Calculated properties

rhombohedral PbSnSeTe (R3m) by PET-OMat-S (machine-learned potential) → volume 31.6 Å³/atom